Computed values

Li2V(PO4)F2 (Pc, monoclinic), element: Li / r2SCAN+U / energy above hull after full Li removal 86 meV atom⁻¹
LiNiVF7 (C2221, orthorhombic), element: Li / r2SCAN+U / energy above hull after full Li removal 32 meV atom⁻¹
LiCoP3O9 (P212121, orthorhombic), element: Li / r2SCAN+U / energy above hull after full Li removal 18 meV atom⁻¹
LiMnRhO4 (Imma), element: Li / r2SCAN meta-GGA / energy above hull after full Li removal 179 meV atom⁻¹
LiFe(SO4)F2 (P-1, triclinic), element: Li / r2SCAN+U / energy above hull after full Li removal 167 meV atom⁻¹
LiCoPO4 (Pna21, orthorhombic), element: Li / r2SCAN+U / energy above hull after full Li removal 68 meV atom⁻¹